Computed values

Task: estimate the HSE06 result for NiAs-type BaO (-1.2% uniaxial strain along [1-100]).
Answer: computed energy band gap 3.81 eV
As measured, unstrained BaO (cubic, Fm-3m) has a band gap of 3.8 eV (300 K).